Simulation summary

Crystal, Space group, Method, Calculated band gap [eV]
PbCdSe₂, Pmmn, DFT (LDA), 0.16